Formula	Space group	Functional	Computed energy band gap [eV]
scandium chloride	Pmmn, No. 59	HSE06+D3	4.34